r2SCAN predicts that CaTh(PO4)2 (calcium thorium phosphate) (P-1) has a Th quadrupolar coupling magnitude of 1691 MHz and a highest Th NQR frequency of 462 MHz.
r2SCAN+rVV10 predicts that CsLaHgI6 (C2) has a La quadrupolar coupling magnitude of 46.0 MHz and a highest La NQR frequency of 9.84 MHz.
r2SCAN+rVV10 predicts that Cs2RbKI4 (P2/m) has a K quadrupolar coupling magnitude of 0.414 MHz and a highest K NQR frequency of 0.210 MHz.
r2SCAN+U+rVV10 gives CsRbMnCl4 (P2_1/m) a Rb quadrupolar coupling magnitude of 12.0 MHz, a highest Rb NQR frequency of 6.43 MHz, a main component Vzz of the EFG tensor at Mn of 1.65 ×10²¹ V/m², a Mn quadrupolar asymmetry parameter ηQ of 0.74, a Mn quadrupolar coupling magnitude of 13.2 MHz and a highest Mn NQR frequency of 3.64 MHz.
r2SCAN gives SrCaU2O8 (R-3m) a Ca quadrupolar coupling magnitude of 1.40 MHz, a highest Ca NQR frequency of 0.299 MHz, a main component Vzz of the EFG tensor at U of 22.5 ×10²¹ V/m² and a U quadrupolar asymmetry parameter ηQ of 0.00.
r2SCAN+rVV10 gives C7H4IN (P2_1/c) an I quadrupolar coupling magnitude of 1814 MHz and a highest I NQR frequency of 543 MHz.
r2SCAN predicts that Li4Ca3Cr2N6 (C2/m) has a Cr quadrupolar coupling magnitude of 10.1 MHz and a highest Cr NQR frequency of 5.27 MHz.
r2SCAN gives TbPd2Ge (Pnma) a Ge quadrupolar coupling magnitude of 24.7 MHz and a highest Ge NQR frequency of 3.93 MHz.
r2SCAN+rVV10 predicts that C8H20ClCrNO3 (C2) has a Cl quadrupolar coupling magnitude of 29.6 MHz and a highest Cl NQR frequency of 14.8 MHz.
r2SCAN+rVV10 predicts that C7H8FNO2S (P2_1/c) has a S quadrupolar coupling magnitude of 7.03 MHz, a highest S NQR frequency of 3.72 MHz, a main component Vzz of the EFG tensor at F of 27.5 ×10²¹ V/m² and a F quadrupolar asymmetry parameter ηQ of 0.15.
r2SCAN+rVV10 gives CuScCl4 (C2/c) a Sc quadrupolar coupling magnitude of 2.18 MHz and a highest Sc NQR frequency of 0.448 MHz.
r2SCAN predicts that Mg2CuZn3 (R-3m) has a Cu quadrupolar coupling magnitude of 8.46 MHz, a highest Cu NQR frequency of 4.23 MHz, a main component Vzz of the EFG tensor at Zn of -3.41 ×10²¹ V/m², a Zn quadrupolar asymmetry parameter ηQ of 0.19, a Zn quadrupolar coupling magnitude of 10.1 MHz and a highest Zn NQR frequency of 2.99 MHz.
r2SCAN predicts that NaGe2N3 (Cmc21) has a Ge quadrupolar coupling magnitude of 35.9 MHz and a highest Ge NQR frequency of 5.98 MHz.
r2SCAN+rVV10 predicts that CsSmGeS4 (P212121) has a Ge quadrupolar coupling magnitude of 13.9 MHz and a highest Ge NQR frequency of 2.22 MHz.
r2SCAN gives Ca4AuZn2 (I4/mmm) a Zn quadrupolar coupling magnitude of 2.84 MHz and a highest Zn NQR frequency of 0.761 MHz.
r2SCAN predicts that Cu3ZnGe (R-3m) has a Zn quadrupolar coupling magnitude of 17.6 MHz, a highest Zn NQR frequency of 5.28 MHz, a main component Vzz of the EFG tensor at Ge of -13.0 ×10²¹ V/m², a Ge quadrupolar asymmetry parameter ηQ of 0.00, a Ge quadrupolar coupling magnitude of 61.6 MHz and a highest Ge NQR frequency of 10.3 MHz.
r2SCAN predicts that TiRh3Ge2 (P6_3/mmc) has a Ge quadrupolar coupling magnitude of 46.2 MHz and a highest Ge NQR frequency of 7.70 MHz.
r2SCAN predicts that Zn2As2O7 (zinc pyroarsenate) (C2/c) has an As quadrupolar coupling magnitude of 95.4 MHz and a highest As NQR frequency of 48.6 MHz.
r2SCAN predicts that SrMg4Pt2 (P42/mnm) has a Mg quadrupolar coupling magnitude of 8.84 MHz and a highest Mg NQR frequency of 2.55 MHz.
r2SCAN gives CaLa2S4 (calcium lanthanum sulfide) (I-42d) a La quadrupolar coupling magnitude of 38.1 MHz, a highest La NQR frequency of 8.14 MHz, a main component Vzz of the EFG tensor at S of -1.73 ×10²¹ V/m², a S quadrupolar asymmetry parameter ηQ of 0.58, a S quadrupolar coupling magnitude of 2.90 MHz and a highest S NQR frequency of 1.53 MHz.
r2SCAN gives SrMgAgZn (R3m) a Mg quadrupolar coupling magnitude of 12.4 MHz, a highest Mg NQR frequency of 3.71 MHz, a main component Vzz of the EFG tensor at Ag of 10.6 ×10²¹ V/m², an Ag quadrupolar asymmetry parameter ηQ of 0.00, a main component Vzz of the EFG tensor at Zn of 5.39 ×10²¹ V/m² and a Zn quadrupolar asymmetry parameter ηQ of 0.00.
r2SCAN predicts that LaTaN2 (Pnma) has a Ta quadrupolar coupling magnitude of 1237 MHz and a highest Ta NQR frequency of 265 MHz.
r2SCAN+rVV10 predicts that ZrH2Cl6 (C2/c) has a H quadrupolar coupling magnitude of 0.160 MHz and a highest H NQR frequency of 0.121 MHz.
r2SCAN+U predicts that Yb2Be2NiSi2O10 (P2_1/c) has a Ni quadrupolar coupling magnitude of 30.1 MHz, a highest Ni NQR frequency of 15.4 MHz, a main component Vzz of the EFG tensor at Si of -2.37 ×10²¹ V/m² and a Si quadrupolar asymmetry parameter ηQ of 0.45.
r2SCAN gives Ca2Ni3AlSi4 (P-4m2) an Al quadrupolar coupling magnitude of 3.22 MHz and a highest Al NQR frequency of 0.965 MHz.
r2SCAN gives K2HBO2 (Cmc2_1) a H quadrupolar coupling magnitude of 0.093 MHz, a highest H NQR frequency of 0.071 MHz, a main component Vzz of the EFG tensor at B of 2.71 ×10²¹ V/m², a B quadrupolar asymmetry parameter ηQ of 0.57, a B quadrupolar coupling magnitude of 2.66 MHz and a highest B NQR frequency of 1.40 MHz.
r2SCAN+rVV10 gives Ba2Au3InBi4 (P-4m2) an In quadrupolar coupling magnitude of 197 MHz and a highest In NQR frequency of 32.8 MHz.
r2SCAN gives HoRu3B2 (P6/mmm) a B quadrupolar coupling magnitude of 0.173 MHz and a highest B NQR frequency of 0.086 MHz.
r2SCAN predicts that KIF4 (potassium tetrafluoroiodate) (I4/mcm) has an I quadrupolar coupling magnitude of 3813 MHz, a highest I NQR frequency of 1144 MHz, a main component Vzz of the EFG tensor at F of 14.9 ×10²¹ V/m² and a F quadrupolar asymmetry parameter ηQ of 0.20.
r2SCAN+U+rVV10 gives Fe(CO3)(SO4) (P-1) a S quadrupolar coupling magnitude of 2.68 MHz and a highest S NQR frequency of 1.37 MHz.
r2SCAN gives La2Rh4ZnSb3 (P-4m2) a Zn quadrupolar coupling magnitude of 7.49 MHz and a highest Zn NQR frequency of 2.25 MHz.
r2SCAN gives Y3ONSe2 (C2/m) a N quadrupolar coupling magnitude of 0.875 MHz and a highest N NQR frequency of 0.698 MHz.